Computed values

DFT-r2SCAN gives W2AlGaS8 in Cm a mean bond length at the Al site for 5-fold coordination of 2.342 angstrom and a mean bond length at the Ga site for 5-fold coordination of 2.377 angstrom.